Simulation summary

corundum (Al2O3), N_O-N_O associate, charge +2, spin 1, about C1 symmetry, nucleus: Al with 5 O at 1.85 to 1.97 Å and 1 N at 2.01 Å, 2.79 Å from the atom with the most spin by PBEsol on HSE06 geometries (remark: the isotropic part lacks core polarization) => ²⁷Al Fermi contact coupling A_iso 30.5 MHz, axial hyperfine coupling constant b of ²⁷Al with A∥ = a + 2b 4.14 MHz